## gas-phase reaction SnCl4 + HF → SnFCl3 + HCl
transition-state theory on CCSD(T)//PBE0-D3(BJ) results
remark: not checked against measurements; the barrier from the reactants' complex may be much higher
log10 of the rate per molecule in s⁻¹ under 100 Pa of the co-reactant (200 °C): -4.6
log10 of the rate per molecule in s⁻¹ under 100 Pa of the co-reactant (300 °C): -3.2
log10 of the rate per molecule in s⁻¹ under 100 Pa of the co-reactant (400 °C): -2.2

## second reaction intermediate for Si–N bond cleavage by H3PO4 in the silicon nitride cluster model Si(NH2)2(OH)-NHSiH3 in aqueous solution, 3 further explicit waters, etchant at 1 mol/L, associative path; at this point: adduct
ωB97M-V/SMD//B3LYP-D4 results
Si-N Wiberg bond order (bond to the leaving group): 0.44
intrinsic atomic orbital charge on the central Si: 1.78 e
intrinsic atomic orbital charge on the leaving N: -0.94 e

## ion-pair production in the gas phase (e + ZrClBr → ZrBr⁺ + Cl⁻ + e)
CCSD(T)//ωB97X-D3(BJ) results
remark: not checked against measurements
thermochemical threshold energy at 0 K: 8.37 eV

## bare W(110) slab, surface W atom (bonded to H and 10 W, and to 2 C of the adsorbate; 0.1 Å above the adsorbate-free surface's top heavy atom) beside intact adsorbed acetylacetone (enol), adsorbed at an areal density of 0.88/nm²
RPBE ΔSCF on r2SCAN+rVV10 geometries results
remark: its lab check passed, but had no case like this
core-level W 4f7/2 binding energy (from the Fermi level, calibrated to one measured line): 31.30 eV
core-level W 4f7/2 binding-energy shift (relative to the substrate's own line): -0.09 eV

## bixbyite In2O3 (Ia-3), vacancy of In, charge -3, on the In site with 6 O at 2.18 Å, atom: In with 6 O at 2.08 to 2.31 Å, 3.3 Å from the defect
PBEsol ΔSCF on r2SCAN geometries results
remark: such values missed their lab check, which had only other elements
core-level In 3d binding-energy shift (relative to the same site in the perfect crystal): -1.20 eV
core-level In 3d binding-energy shift (relative to the mean over In's sites in the perfect crystal): -1.19 eV

## H-H bond scission in adsorbed H2 to give 2 H* on Ru(10-15)
rev-vdW-DF2 results
remark: it probably has a faster way to split
H-H distance in the transition state (breaking bond): 1.23 Å
magnitude of the transition state's imaginary frequency (rigid slab): 717 cm-1
net Bader charge on the adsorbate in the transition state: -0.16 e
zero-point correction to the forward barrier: -0.06 eV

## amorphous SiO2 with 4.1 OH/nm², tetrakis(dimethylamido)hafnium adsorbed on a full inhibitor layer of trimethoxy(phenyl)silane (bound by SiPh(OMe)3 + H* → SiC8H11O2* + CH4O; 2.1 per nm²), surface cell area 1.45 nm²
transition-state theory on r2SCAN+rVV10 results
remark: not checked against measurements; one patch of a glass that a learned potential made; the slab has a lower form; with estimated vibrations
Arrhenius activation energy of molecular desorption (250 °C): 0.75 eV
log10 of the prefactor of molecular desorption in s⁻¹ (250 °C): 19.1
log10 of the rate constant of molecular desorption in s⁻¹ (150 °C): 10.1
log10 of the rate constant of molecular desorption in s⁻¹ (250 °C): 11.8
log10 of the rate constant of molecular desorption in s⁻¹ (350 °C): 13.0

## the gas-phase dissociative electron attachment e⁻ + FeF2(CO) → FeF(CO)⁻ + F
r2SCAN-D4//ωB97X-D3(BJ) results
remark: not checked against measurements
thermochemical threshold energy at 0 K: 3.22 eV

## the L10 TiAl(101) / 4 atomic planes of hcp Ru(0001) / L10 TiAl(101) junction, listed from the bottom up, matched at 2:4:2 surface cells, strained by up to 2.7%, close-packed rows parallel, the two leads aligned
r²SCAN results
remark: an idealized interface
interlayer spacing (between the Ru and the upper TiAl): 2.11 Å
shortest Ru-Al distance (between the Ru and the upper TiAl): 2.61 Å
shortest Ru-Ti distance (between the Ru and the upper TiAl): 2.64 Å

## rocksalt MgO, (111) film biaxially strained by +1%, R-3m structure, pseudo-cubic cell with a ≤ b ≤ c, single domain, clamped at constant strain, 0 K
GGA-PBEsol results
remark: not checked against measurements; r2SCAN+rVV10 misses the rise in permittivity seen in real (Be,Mg)O films
permittivity between fields of ±1 MV/cm (normal to the film): 10.6
polarization induced by 1 MV/cm (normal to the film): 0.85 μC/cm²
energy density stored at 1 MV/cm (normal to the film): 0.42 J/cm³

## low-density amorphous InGaZnO4 (5.24 g/cm³), O atom (of a hydroxyl; neighbours Ga at 1.93 Å (which has 4 O), In at 2.36 Å (6 O), Zn at 2.44 Å (5 O); H at 0.967 Å; 0.97 Å from the defect) at interstitial H (charge +1; as a hydroxyl; nearest metals Ga at 2.5 Å, Zn at 2.7 Å, In at 2.9 Å, Ga at 3.0 Å and In at 3.0 Å)
LAK on r2SCAN geometries results
remark: such values missed their lab check; a learned potential made the glass
quadrupole coupling C_Q of ¹⁷O: -7.08 MHz
field-gradient asymmetry η: 0.28

## α-tungsten carbide, r2SCAN-relaxed structure
LAK + Boltzmann transport with a constant mean free path results
remark: not checked against measurements
transverse orbital magnetoresistance Δρ/ρ (averaged over three axes, with field times mean free path at 100 T nm): 0.71 %
transverse orbital magnetoresistance Δρ/ρ (averaged over three axes, with field times mean free path at 1000 T nm): 43 %
longitudinal orbital magnetoresistance Δρ/ρ (averaged over three axes, with field times mean free path at 100 T nm): 0.033 %
longitudinal orbital magnetoresistance Δρ/ρ (averaged over three axes, with field times mean free path at 1000 T nm): 0.85 %